Computed values

hybrid DFT (HSE06) gives a (1 0 0)-oriented Al2Se4Te surface (I4/m) (t_film = 11.2 Å) a computed minimum vertical band gap of 2.101 eV.

mTASK gives a (11-20)-oriented AuH2Li surface (R-3m) (t_film = 7.8 Å) a computed minimum vertical band gap of 2.618 eV.

HSE12s gives Cu2Te3Zr (C2/m) a computed minimum vertical band gap of 0.604 eV.

mBEEF gives a (1 1 0)-oriented RbSb2 surface (C2/m) (t_film = 8.0 Å) a computed minimum vertical band gap of 0.855 eV.